Simulation summary

Q: What does DFT-r2SCAN give for Y₂MgGe₂ (space group No. 127)?
A: The heat of formation is -0.88 eV/atom.